{"compound": "LuSe5", "space_group": "Cmcm", "system": "+3% biaxial strain in the (010) plane", "method": "r2SCAN+D3(BJ)", "volume [Å³/atom]": 27.6}
{"compound": "Y4Hf3Zr3O18", "space_group": "Cm", "method": "MS2", "volume [Å³/atom]": 14.0}
{"compound": "SiSn", "space_group": "F-43m", "method": "PET-OMat-S (machine-learned potential)", "volume [Å³/atom]": 28.0}
{"compound": "Lu3SnC", "space_group": "Pm-3m", "method": "DFT-PBEsol", "volume [Å³/atom]": 20.6}
{"compound": "Cs2AuSb", "space_group": "Cmcm", "method": "r2SCAN+D3(BJ)", "volume [Å³/atom]": 41.2}
{"compound": "WInO4", "space_group": "Cmmm", "system": "+1% uniaxial strain along [010]", "method": "DFT-r2SCAN", "volume [Å³/atom]": 12.2}
{"compound": "Al2Hf2O7", "space_group": "C2/m", "method": "r2SCAN+rVV10", "volume [Å³/atom]": 12.0}
{"compound": "Ca6SnSiO2", "space_group": "P4/mmm", "system": "P4/mmm order with 33% unlike pairs", "method": "DFT-PBEsol", "volume [Å³/atom]": 21.1}
{"compound": "In2B2NAs3", "space_group": "Amm2", "system": "at 9 GPa", "method": "DFT-r2SCAN", "volume [Å³/atom]": 15.8}
{"compound": "Cu3AgZn2Si2Te8", "space_group": "C2", "system": "+1% biaxial strain in the (010) plane", "method": "DFT-r2SCAN", "volume [Å³/atom]": 27.6}
{"compound": "Ti4CrN4", "space_group": "I4/m", "method": "DFT-PBEsol", "volume [Å³/atom]": 9.8}
{"compound": "FeCl4", "space_group": "I-42m", "method": "rVV10", "volume [Å³/atom]": 25.4}